Relaxed structures from a DFT study of N on O's site in HfZrO4 (Pc)

They can include metastable forms and reference structures, such as a clean host or a free molecule. Learned potentials proposed many of the starting structures, and made any amorphous part.

A periodic cell (Hf24NO95Zr24, charge -1), relaxed in HSE06:
144
Lattice="-5.2731 -10.1022 5.0861 -5.25 5.0511 -10.1482 5.2808 -5.0511 -10.1641" pbc="T T T"
Zr -0.142 -1.191 -17.749
O -1.395 -4.875 -16.492
O -1.396 0.194 -16.485
O -0.688 -2.203 -15.97
Hf -2.434 -6.229 -15.224
Hf 0.195 -3.869 -15.228
Hf -2.473 -1.145 -15.193
O -3.807 -5.241 -13.958
O -1.173 -4.885 -13.966
O -1.148 0.159 -13.958
N -3.844 -0.18 -13.949
O -4.544 -7.922 -13.416
O -1.911 -7.238 -13.423
O -4.554 -2.906 -13.39
O 0.731 -2.87 -13.43
O -1.89 -2.211 -13.42
Zr -2.773 -8.921 -12.684
Zr -5.405 -6.234 -12.678
Zr -0.135 -6.238 -12.691
Zr -2.776 -3.865 -12.682
Zr 2.496 -3.867 -12.698
Zr -0.139 -1.192 -12.683
Zr -2.803 1.142 -12.704
O -4.031 -10.285 -11.408
O -1.397 -9.919 -11.414
O -4.034 -5.239 -11.406
O 1.235 -5.232 -11.428
O -1.398 -4.876 -11.418
O 3.862 -4.855 -11.415
O -4.031 -0.187 -11.361
O -1.398 0.173 -11.41
O -3.338 -7.91 -10.877
O -5.968 -7.245 -10.875
O -0.704 -7.247 -10.879
O -3.328 -2.865 -10.862
O 1.925 -2.853 -10.892
O -5.966 -2.191 -10.85
O -0.708 -2.198 -10.876
O -3.356 2.201 -10.862
Hf 0.198 -8.925 -10.151
Hf -2.446 -6.228 -10.15
Hf 2.826 -6.228 -10.161
Hf 0.192 -3.877 -10.159
Hf -2.437 -11.278 -10.144
Hf -5.078 -8.929 -10.142
Hf -5.076 -3.865 -10.145
Hf -2.441 -1.175 -10.139
Hf -5.072 1.186 -10.133
O -3.804 -10.278 -8.879
O -1.177 -9.925 -8.884
O -3.816 -5.232 -8.878
O 1.446 -5.227 -8.909
O -6.448 -4.87 -8.875
O -1.186 -4.874 -8.891
O 4.078 -4.876 -8.888
O -3.812 -0.177 -8.859
O -6.446 0.179 -8.872
O -1.179 0.169 -8.875
O -7.176 -7.245 -8.359
O -1.92 -7.237 -8.352
O 3.342 -7.235 -8.358
O 0.715 -2.865 -8.369
O -1.913 -12.281 -8.344
O -4.546 -7.921 -8.344
O 0.714 -7.921 -8.349
O -4.552 -2.871 -8.334
O -7.184 -2.177 -8.332
O -1.921 -2.186 -8.334
O -4.551 2.183 -8.327
Zr -0.141 -11.283 -7.607
Zr -2.778 -8.917 -7.604
Zr 2.485 -8.911 -7.603
Zr -5.425 -6.248 -7.607
Zr -0.15 -6.234 -7.617
Zr -8.041 -3.861 -7.597
Zr -2.78 -3.872 -7.602
Zr 2.484 -3.869 -7.621
Zr -5.408 -1.184 -7.599
Zr -0.144 -1.201 -7.585
Zr -2.776 1.184 -7.595
O 1.228 -5.227 -6.39
O -4.04 -10.286 -6.331
O 1.223 -10.281 -6.336
O -1.409 -9.919 -6.335
O -9.308 -5.225 -6.324
O -4.048 -5.235 -6.335
O -6.679 -4.875 -6.328
O -1.41 -4.884 -6.345
O -4.043 -0.182 -6.324
O -1.408 0.19 -6.329
O -0.711 -12.294 -5.801
O -3.354 -7.909 -5.801
O 1.914 -7.907 -5.797
O -5.983 -7.248 -5.79
O -0.718 -7.247 -5.806
O -8.615 -2.855 -5.787
O -3.351 -2.863 -5.79
O 1.907 -2.836 -5.844
O -5.983 -2.2 -5.795
O -0.72 -2.185 -5.792
O -3.337 2.193 -5.789
Hf 0.18 -13.976 -5.068
Hf -2.45 -11.278 -5.068
Hf -5.088 -8.934 -5.064
Hf 0.186 -8.916 -5.062
Hf -7.723 -6.238 -5.062
Hf -2.457 -6.227 -5.072
Hf -5.089 -3.882 -5.069
Hf -2.441 -1.186 -5.066
Hf 0.214 -3.918 -5.047
O -3.816 -10.272 -3.802
O -1.192 -9.929 -3.807
O -9.093 -5.23 -3.794
O -3.848 -5.239 -3.805
O -6.465 -4.873 -3.797
O -1.255 -4.834 -3.815
O -3.824 -0.178 -3.801
O -1.189 0.187 -3.805
O -1.921 -12.286 -3.276
O -4.559 -7.918 -3.264
O -7.191 -7.235 -3.256
O -1.916 -7.229 -3.284
O -4.564 -2.874 -3.267
O 0.707 -2.812 -3.285
O -1.943 -2.16 -3.245
Zr -0.115 -6.188 -2.574
Zr -2.778 -8.905 -2.53
Zr -5.419 -6.234 -2.526
Zr -2.79 -3.868 -2.536
Zr -0.154 -1.175 -2.53
O -4.051 -10.269 -1.255
O -1.418 -9.922 -1.259
O -4.041 -5.23 -1.258
O -1.402 -4.856 -1.265
O -3.352 -7.896 -0.724
O -5.982 -7.239 -0.715
O -3.356 -2.855 -0.718
O -0.722 -2.184 -0.718
Hf -2.459 -11.288 0.013
Hf -5.085 -8.92 0.012
Hf -2.434 -6.224 0.001
O -3.825 -10.26 1.272
O -3.824 -5.224 1.276
O -4.564 -7.912 1.816

A periodic cell (Hf24NO95Zr24, charge +1), relaxed in HSE06:
144
Lattice="-5.2731 -10.1022 5.0861 -5.25 5.0511 -10.1482 5.2808 -5.0511 -10.1641" pbc="T T T"
Zr -0.173 -1.192 -17.788
O -1.381 -4.985 -16.534
O -1.362 0.249 -16.482
O -2.48 -2.732 -16.087
N -1.019 -2.373 -16.038
Hf -2.435 -6.23 -15.216
Hf 0.2 -3.948 -15.226
Hf -2.418 -0.947 -15.118
O -3.841 -5.231 -13.96
O -1.203 -4.87 -13.961
O -3.822 -0.093 -13.889
O -1.146 0.228 -13.938
O -4.472 -2.81 -13.553
O -4.543 -7.925 -13.413
O -1.914 -7.242 -13.428
O 0.713 -2.874 -13.445
O -1.926 -2.111 -13.347
Zr -2.768 -8.929 -12.678
Zr -0.143 -6.253 -12.68
Zr 2.483 -3.866 -12.703
Zr -2.769 -3.842 -12.69
Zr -0.136 -1.199 -12.664
Zr -5.4 -6.268 -12.645
Zr -2.771 1.251 -12.618
O -4.058 -10.307 -11.403
O -1.413 -9.921 -11.393
O -4.032 -5.218 -11.417
O 1.227 -5.232 -11.421
O -1.402 -4.866 -11.416
O 3.867 -4.839 -11.426
O -4.049 -0.161 -11.384
O -1.407 0.189 -11.399
O -3.336 -7.899 -10.886
O -0.7 -7.248 -10.873
O 1.916 -2.862 -10.897
O -3.362 -2.839 -10.906
O -5.98 -2.218 -10.91
O -0.704 -2.192 -10.858
O -3.351 2.222 -10.864
O -5.962 -7.222 -10.844
Hf 2.821 -6.22 -10.189
Hf -2.454 -11.282 -10.136
Hf -5.041 -8.903 -10.144
Hf 0.197 -8.926 -10.134
Hf -2.433 -6.221 -10.145
Hf -5.079 -3.885 -10.143
Hf 0.181 -3.881 -10.149
Hf -2.451 -1.173 -10.147
Hf -5.085 1.201 -10.145
O -3.81 -10.27 -8.873
O -1.168 -9.927 -8.859
O -3.809 -5.236 -8.886
O 1.448 -5.233 -8.883
O -6.45 -4.873 -8.874
O -1.184 -4.877 -8.886
O 4.074 -4.877 -8.897
O -3.819 -0.172 -8.871
O -6.436 0.155 -8.898
O -1.192 0.186 -8.882
O 3.397 -7.264 -8.485
O -4.537 -2.892 -8.352
O 0.716 -2.868 -8.35
O -7.166 -2.201 -8.372
O -4.539 2.202 -8.372
O -1.913 -12.28 -8.335
O -4.527 -7.903 -8.337
O 0.79 -7.92 -8.326
O -7.184 -7.211 -8.327
O -1.882 -7.245 -8.349
O -1.923 -2.186 -8.349
Zr 2.597 -8.967 -7.722
Zr -0.132 -11.276 -7.586
Zr -2.778 -8.914 -7.6
Zr -5.405 -6.227 -7.602
Zr -0.122 -6.248 -7.624
Zr -8.045 -3.859 -7.603
Zr -2.766 -3.88 -7.603
Zr 2.476 -3.86 -7.617
Zr -5.394 -1.224 -7.598
Zr -0.161 -1.18 -7.617
Zr -2.792 1.192 -7.61
O -4.053 -10.279 -6.321
O 1.228 -10.072 -6.334
O -1.446 -9.94 -6.309
O 1.25 -5.257 -6.299
O -9.304 -5.209 -6.324
O -4.027 -5.245 -6.334
O -6.672 -4.86 -6.322
O -1.386 -4.894 -6.335
O -4.026 -0.207 -6.332
O -1.423 0.189 -6.335
O -0.703 -12.262 -5.776
O -3.316 -7.91 -5.789
O -0.592 -7.28 -5.819
O -5.982 -7.248 -5.804
O -3.343 -2.872 -5.804
O 1.921 -2.865 -5.798
O -8.65 -2.792 -5.836
O -5.979 -2.229 -5.784
O -0.722 -2.196 -5.815
O -3.464 2.236 -5.813
Hf 0.18 -13.968 -5.073
Hf -2.488 -11.306 -5.062
Hf -5.087 -8.92 -5.062
Hf -7.707 -6.206 -5.051
Hf -2.426 -6.232 -5.063
Hf -5.07 -3.89 -5.063
Hf 0.175 -3.85 -5.06
Hf -2.451 -1.19 -5.076
Hf 0.05 -9.008 -4.994
O -3.838 -10.283 -3.794
O -1.227 -9.957 -3.774
O -9.08 -5.204 -3.806
O -3.797 -5.245 -3.804
O -6.446 -4.881 -3.787
O -1.176 -4.889 -3.802
O -3.837 -0.206 -3.795
O -1.212 0.183 -3.812
O -1.928 -12.298 -3.261
O -4.555 -7.913 -3.267
O -1.879 -7.279 -3.301
O -7.191 -7.233 -3.262
O -4.561 -2.882 -3.26
O 0.711 -2.82 -3.283
O -1.924 -2.19 -3.285
Zr -2.813 -8.921 -2.515
Zr -5.424 -6.242 -2.51
Zr -0.141 -6.231 -2.523
Zr -2.787 -3.862 -2.526
Zr -0.158 -1.162 -2.538
O -1.431 -9.922 -1.252
O -1.426 -4.884 -1.266
O -4.065 -10.287 -1.249
O -4.064 -5.231 -1.25
O -0.729 -2.19 -0.778
O -3.385 -7.901 -0.742
O -6.034 -7.265 -0.726
O -3.361 -2.86 -0.73
Hf -2.467 -11.272 0.017
Hf -5.11 -8.926 0.015
Hf -2.459 -6.252 -0.015
O -3.835 -10.254 1.272
O -3.823 -5.265 1.268
O -4.575 -7.904 1.807

A periodic cell (Hf24NO95Zr24, charge +3), relaxed in HSE06:
144
Lattice="-5.2731 -10.1022 5.0861 -5.25 5.0511 -10.1482 5.2808 -5.0511 -10.1641" pbc="T T T"
Zr -0.149 -1.162 -17.753
O -1.383 -4.858 -16.47
O -1.404 0.175 -16.484
O -0.74 -2.204 -15.955
Hf -2.407 -6.245 -15.212
Hf 0.199 -3.876 -15.229
Hf -2.462 -1.204 -15.228
O -1.2 0.152 -13.959
O -3.819 -5.032 -13.934
O -1.139 -4.903 -13.932
O -3.831 -0.186 -13.911
O -4.52 -7.872 -13.444
O -1.918 -7.211 -13.393
O 0.688 -2.873 -13.416
O -2.028 -2.219 -13.443
Zr -2.767 -8.919 -12.679
Zr -0.105 -6.258 -12.658
Zr 2.491 -3.876 -12.703
Zr -0.156 -1.186 -12.691
Zr -2.757 1.213 -12.668
Zr -5.4 -6.259 -12.641
Zr -2.612 -3.942 -12.593
O -4.039 -10.283 -11.414
O -1.396 -9.926 -11.419
O -4.004 -5.224 -11.396
O 1.245 -5.223 -11.406
O -1.369 -4.909 -11.37
O 3.874 -4.847 -11.431
O -1.403 0.175 -11.411
O -4.019 -0.087 -11.347
O -3.438 -2.766 -11.058
O -3.344 -7.922 -10.857
O -5.981 -7.259 -10.881
O 1.916 -2.85 -10.89
O -5.989 -2.174 -10.94
O -0.768 -2.24 -10.931
O -3.332 2.236 -10.868
O -0.708 -7.25 -10.832
Hf -2.453 -11.28 -10.157
Hf 2.84 -6.212 -10.165
Hf 0.21 -3.852 -10.154
Hf -2.454 -1.154 -10.153
Hf -5.091 -8.951 -10.142
Hf 0.189 -8.936 -10.135
Hf -2.449 -6.275 -10.094
Hf -5.081 -3.855 -10.149
Hf -5.061 1.266 -10.064
O -3.845 -10.297 -8.891
O -1.206 -9.93 -8.897
O -3.808 -5.203 -8.871
O 1.441 -5.24 -8.878
O -6.443 -4.873 -8.882
O -1.173 -4.858 -8.893
O 4.074 -4.859 -8.888
O -3.8 -0.153 -8.857
O -6.445 0.18 -8.866
O -1.167 0.179 -8.891
O -1.923 -12.291 -8.356
O -4.539 -7.911 -8.367
O 3.345 -7.24 -8.36
O 0.719 -2.883 -8.352
O -4.521 -2.832 -8.396
O -7.164 -2.194 -8.363
O -1.912 -2.195 -8.4
O 0.688 -7.933 -8.277
O -7.174 -7.231 -8.344
O -1.886 -7.214 -8.252
O -4.531 2.209 -8.304
Zr -0.156 -11.33 -7.665
Zr -0.084 -6.157 -7.692
Zr -2.809 -8.929 -7.637
Zr 2.5 -8.915 -7.6
Zr -5.418 -6.236 -7.614
Zr -8.034 -3.87 -7.595
Zr 2.497 -3.854 -7.593
Zr -2.775 -3.844 -7.608
Zr -5.4 -1.163 -7.608
Zr -0.169 -1.21 -7.622
Zr -2.758 1.19 -7.582
O 1.291 -10.417 -6.374
O -1.389 -9.912 -6.369
O -1.419 -4.958 -6.358
O -4.044 -10.274 -6.343
O 1.204 -5.251 -6.321
O -9.301 -5.223 -6.332
O -4.062 -5.212 -6.336
O -6.662 -4.866 -6.332
O -4.032 -0.19 -6.322
O -1.393 0.16 -6.339
O -0.708 -12.279 -5.814
O -3.312 -7.883 -5.829
O 1.827 -7.945 -5.769
O -5.965 -7.245 -5.81
O -8.587 -2.88 -5.773
O -3.357 -2.869 -5.802
O 1.906 -2.871 -5.784
O -5.992 -2.184 -5.803
O -0.746 -2.242 -5.835
O -3.354 2.188 -5.785
O -0.686 -7.231 -5.377
Hf 0.172 -9.164 -5.194
Hf 0.195 -13.971 -5.079
Hf -2.449 -11.308 -5.075
Hf -5.072 -8.912 -5.068
Hf -7.706 -6.206 -5.052
Hf -2.6 -6.129 -5.117
Hf -5.121 -3.855 -5.071
Hf 0.173 -3.874 -5.054
Hf -2.457 -1.176 -5.066
N -0.411 -7.423 -3.994
O -3.842 -10.315 -3.809
O -1.192 -9.982 -3.811
O -9.095 -5.216 -3.791
O -3.849 -5.231 -3.79
O -6.461 -4.862 -3.79
O -1.279 -4.837 -3.796
O -3.819 -0.181 -3.794
O -1.188 0.18 -3.817
O -1.699 -7.379 -3.381
O -1.932 -12.292 -3.26
O -4.434 -7.879 -3.303
O -7.149 -7.246 -3.268
O -4.571 -2.872 -3.273
O 0.692 -2.883 -3.259
O -1.934 -2.158 -3.254
Zr -2.833 -9.042 -2.503
Zr -5.424 -6.238 -2.509
Zr -2.821 -3.816 -2.518
Zr -0.148 -1.167 -2.531
Zr -0.16 -5.974 -2.397
O -4.038 -10.31 -1.267
O -1.403 -9.922 -1.251
O -4.045 -5.229 -1.25
O -1.431 -4.815 -1.236
O -3.353 -7.91 -0.772
O -5.992 -7.26 -0.725
O -3.377 -2.83 -0.717
O -0.721 -2.163 -0.711
Hf -2.454 -11.292 0.023
Hf -5.09 -8.937 0.006
Hf -2.473 -6.239 0.027
O -3.83 -10.285 1.267
O -3.833 -5.21 1.274
O -4.543 -7.922 1.779

A periodic cell (Hf24NO95Zr24, charge +4, net moment 1 μB), relaxed in HSE06:
144
Lattice="-5.2731 -10.1022 5.0861 -5.25 5.0511 -10.1482 5.2808 -5.0511 -10.1641" pbc="T T T"
Zr -0.109 -1.17 -17.742
O -1.354 -4.86 -16.515
O -1.389 0.199 -16.491
O -0.717 -2.188 -15.959
Hf 0.192 -3.872 -15.253
Hf -2.401 -6.214 -15.234
Hf -2.444 -1.187 -15.233
Hf -5.034 -8.813 -15.12
O -3.809 -5.26 -13.961
O -1.178 -4.854 -13.958
O -1.211 0.172 -13.957
O -4.5 -2.92 -13.496
O -4.528 -7.896 -13.352
O -1.875 -7.241 -13.438
O 0.703 -2.887 -13.446
O -1.946 -2.159 -13.427
Zr -5.403 -6.19 -12.669
Zr -0.153 -6.216 -12.675
Zr -2.752 -3.898 -12.714
Zr 2.444 -3.841 -12.695
Zr -0.154 -1.208 -12.694
Zr -2.709 1.133 -12.656
Zr -2.742 -8.896 -12.638
Zr -5.204 -1.466 -12.371
O -4.04 -10.277 -11.391
O -1.419 -9.939 -11.388
O -3.998 -5.213 -11.391
O 1.236 -5.238 -11.425
O -1.405 -4.851 -11.374
O 3.868 -4.808 -11.407
O -4.004 -0.101 -11.398
O -1.406 0.171 -11.412
O -3.528 -2.689 -11.063
O -3.397 2.292 -10.981
O -5.978 -7.206 -10.858
O -0.728 -7.249 -10.882
O 1.897 -2.848 -10.882
O -0.755 -2.22 -10.881
O -3.348 -7.909 -10.842
O -6.026 -2.257 -10.731
Hf -5.082 1.238 -10.154
Hf -2.476 -11.294 -10.145
Hf -5.097 -8.913 -10.146
Hf 0.1 -8.924 -10.085
Hf -2.445 -6.239 -10.124
Hf 2.821 -6.205 -10.121
Hf -5.052 -3.953 -10.074
Hf 0.184 -3.885 -10.128
Hf -2.435 -1.19 -10.124
O -3.858 -10.306 -8.879
O -1.226 -9.949 -8.865
O 1.459 -5.214 -8.916
O 4.104 -4.878 -8.894
O -3.83 -0.157 -8.897
O -6.46 0.192 -8.929
O -1.182 0.177 -8.895
O -3.809 -5.228 -8.85
O -6.461 -4.895 -8.85
O -1.184 -4.883 -8.8
O -1.922 -12.306 -8.353
O -7.301 -7.257 -8.355
O 3.363 -7.234 -8.373
O -1.913 -2.197 -8.363
O -4.525 2.228 -8.405
O -4.593 -7.931 -8.33
O 0.7 -7.94 -8.328
O -1.927 -7.268 -8.348
O -4.505 -2.871 -8.344
O 0.729 -2.882 -8.317
O -7.192 -2.154 -8.31
Zr 2.552 -3.872 -7.68
Zr -0.15 -11.3 -7.597
Zr -2.806 -8.965 -7.634
Zr 2.495 -8.918 -7.619
Zr -5.428 -6.261 -7.564
Zr -0.165 -6.304 -7.601
Zr -8.009 -3.826 -7.556
Zr -5.405 -1.182 -7.631
Zr -0.118 -1.174 -7.625
Zr -2.787 1.196 -7.636
Zr -2.765 -3.867 -7.55
O 1.247 -10.293 -6.353
O 1.286 -5.282 -6.433
O -4.012 -0.183 -6.364
O -1.387 0.216 -6.368
O -4.063 -10.301 -6.329
O -1.421 -9.93 -6.345
O -4.045 -5.25 -6.306
O -6.671 -4.87 -6.3
O -9.287 -5.126 -6.243
O -1.388 -4.882 -6.14
O 1.934 -2.83 -5.853
O -0.71 -12.265 -5.782
O -3.372 -7.944 -5.839
O 1.915 -7.91 -5.828
O -6.007 -7.28 -5.816
O -0.743 -7.281 -5.825
O -8.6 -2.815 -5.772
O -3.324 -2.833 -5.797
O -5.95 -2.198 -5.812
O -0.709 -2.169 -5.85
O -3.376 2.194 -5.838
Hf 0.31 -3.884 -5.342
Hf -2.47 -1.095 -5.194
Hf -2.459 -11.267 -5.072
Hf 0.19 -8.958 -5.114
Hf -5.09 -8.949 -5.072
Hf -2.502 -6.369 -5.077
Hf -7.694 -6.211 -5.034
Hf -5.041 -3.852 -5.038
O 1.31 -5.105 -3.862
O -3.82 -10.254 -3.789
O -1.21 -9.877 -3.8
O -9.038 -5.191 -3.756
O -3.656 -5.16 -3.782
O -6.368 -4.897 -3.772
O -3.803 -0.212 -3.823
O -1.229 0.134 -3.81
N -0.857 -3.331 -3.496
O -1.889 -12.275 -3.293
O -4.455 -7.842 -3.349
O -7.151 -7.254 -3.284
O -1.784 -7.082 -3.254
O 0.351 -2.829 -3.259
O -1.765 -2.368 -3.35
O -4.5 -2.827 -3.23
Zr -2.764 -8.878 -2.536
Zr -5.437 -6.28 -2.497
Zr -0.111 -0.881 -2.379
Zr -2.96 -3.915 -2.304
O -1.4 -4.954 -1.37
O -4.013 -10.251 -1.253
O -1.388 -9.875 -1.25
O -4.108 -5.224 -1.207
O -3.385 -7.869 -0.753
O -0.788 -2.187 -0.825
O -6.011 -7.267 -0.73
O -3.41 -2.855 -0.637
Hf -2.441 -11.24 0.001
Hf -5.084 -8.918 0.018
Hf -2.487 -6.223 0.044
O -3.842 -10.289 1.322
O -3.859 -5.235 1.284
O -4.572 -7.95 1.829

A periodic cell (Hf24NO95Zr24, charge +6, net moment 1 μB), relaxed in HSE06:
144
Lattice="-5.2731 -10.1022 5.0861 -5.25 5.0511 -10.1482 5.2808 -5.0511 -10.1641" pbc="T T T"
Zr -0.107 -1.14 -17.722
O -1.344 -4.893 -16.598
O -1.371 0.2 -16.49
O -0.712 -2.195 -15.963
Hf 0.205 -3.867 -15.262
Hf -2.474 -6.148 -15.225
Hf -2.44 -1.179 -15.228
Hf -5.024 -8.832 -15.102
O -1.193 -4.846 -14.001
O -3.922 -0.109 -13.996
O -1.214 0.183 -13.955
O -3.813 -5.249 -13.945
O -1.876 -7.227 -13.462
O -4.495 -2.924 -13.509
O -4.509 -7.89 -13.362
O 0.716 -2.894 -13.449
O -1.941 -2.159 -13.428
Zr -5.4 -6.195 -12.65
Zr -0.192 -6.179 -12.673
Zr -2.758 -3.877 -12.706
Zr 2.444 -3.865 -12.694
Zr -0.154 -1.21 -12.698
Zr -2.726 1.132 -12.66
Zr -2.718 -8.885 -12.628
O -4.015 -10.282 -11.387
O -1.388 -9.947 -11.367
O -4.02 -5.171 -11.386
O 1.225 -5.239 -11.421
O -1.414 -4.855 -11.395
O 3.865 -4.839 -11.411
O -4.044 -0.072 -11.363
O -1.418 0.173 -11.41
O -3.591 -2.645 -11.095
O -3.358 -7.895 -10.858
O -0.747 -7.254 -10.904
O 1.9 -2.853 -10.891
O -0.782 -2.23 -10.89
O -3.347 2.311 -10.934
O -5.981 -7.199 -10.844
O -6.144 -2.107 -10.77
Hf -2.462 -11.3 -10.135
Hf -5.089 -8.92 -10.147
Hf -2.469 -6.227 -10.124
Hf 2.816 -6.185 -10.11
Hf -5.095 -3.881 -10.104
Hf 0.186 -3.878 -10.132
Hf -2.438 -1.18 -10.133
Hf -4.987 1.338 -10.076
Hf 0.084 -8.9 -10.048
O -6.505 0.128 -9.195
O -3.853 -10.316 -8.879
O -3.851 -5.189 -8.874
O 1.453 -5.208 -8.907
O 4.105 -4.866 -8.89
O -3.8 -0.114 -8.878
O -1.175 0.172 -8.885
O -1.239 -9.954 -8.85
O -6.492 -4.863 -8.849
O -1.208 -4.868 -8.819
O -1.847 -12.358 -8.368
O -1.937 -7.26 -8.362
O 3.384 -7.231 -8.369
O -4.494 -2.814 -8.392
O -1.92 -2.198 -8.37
O -4.583 -7.934 -8.34
O 0.691 -7.896 -8.319
O -7.3 -7.233 -8.334
O 0.73 -2.887 -8.325
O -4.505 2.219 -8.323
O -7.098 -2.203 -8.154
Zr -5.355 -1.086 -7.767
Zr 2.546 -3.867 -7.668
Zr -0.17 -11.287 -7.585
Zr -2.809 -8.964 -7.629
Zr 2.479 -8.854 -7.599
Zr -5.43 -6.279 -7.606
Zr -0.18 -6.261 -7.601
Zr -2.773 -3.867 -7.575
Zr -0.124 -1.197 -7.636
Zr -2.732 1.198 -7.584
Zr -8.014 -3.914 -7.536
O 1.29 -5.284 -6.419
O -4.028 -0.232 -6.354
O -4.068 -10.311 -6.337
O 1.235 -10.295 -6.321
O -1.419 -9.95 -6.345
O -4.009 -5.307 -6.335
O -9.284 -5.122 -6.262
O -6.613 -4.831 -6.277
O -1.394 0.169 -6.34
O -1.391 -4.882 -6.15
O -0.682 -12.302 -5.814
O -3.35 -7.975 -5.827
O 1.923 -7.921 -5.819
O -5.977 -7.255 -5.82
O -0.741 -7.284 -5.838
O -3.388 -2.864 -5.795
O -8.531 -2.815 -5.786
O 1.944 -2.84 -5.84
O -5.922 -2.234 -5.826
O -0.736 -2.206 -5.847
O -3.353 2.166 -5.804
Hf 0.309 -3.88 -5.319
Hf -2.471 -1.159 -5.163
Hf -2.459 -11.284 -5.069
Hf -5.093 -8.955 -5.081
Hf 0.168 -8.954 -5.114
Hf -2.485 -6.39 -5.087
Hf -7.655 -6.207 -5.002
Hf -4.996 -4.02 -5.038
O -3.819 -10.276 -3.805
O -1.199 -9.895 -3.804
O -9.028 -5.19 -3.756
O -3.72 -5.204 -3.787
O -3.811 -0.238 -3.812
O -1.225 0.078 -3.788
O -6.36 -4.915 -3.737
O -4.46 -7.865 -3.365
N -0.747 -3.522 -3.413
O -1.88 -12.282 -3.294
O -7.137 -7.263 -3.278
O -1.779 -7.095 -3.269
O -4.519 -2.81 -3.282
O -1.712 -2.522 -3.321
O 0.466 -2.884 -3.185
Zr -2.761 -8.894 -2.579
Zr -5.411 -6.325 -2.46
O -1.058 -4.442 -2.443
Zr -0.125 -0.96 -2.371
Zr 0.069 -6.507 -2.29
Zr -3.138 -3.847 -2.323
O -4.024 -10.307 -1.257
O -1.398 -9.857 -1.248
O -4.033 -5.261 -1.151
O -3.438 -7.943 -0.844
O -6.026 -7.314 -0.751
O -0.771 -2.178 -0.756
O -3.425 -2.838 -0.625
Hf -2.446 -11.246 -0.005
Hf -5.1 -8.989 -0.011
Hf -2.734 -6.5 0.343
O -3.881 -10.28 1.329
O -3.905 -5.162 1.362
O -4.336 -7.752 1.59
